At the r2SCAN level, interstitial H near the Al2O3–GaAs(001) interface (As-terminated GaAs) (in GaAs at a distance of 1.0 Å from its lower As-terminated (001) interface with Al2O3 (no. 2), 1-fold As-coordinated at q = +1, 1-fold at q = -1) (remark: one site in one model; the same calculation in HSE06 missed its lab check) shows an energy of the +1/-1 transition level relative to the valence-band edge of GaAs of 0.57 eV.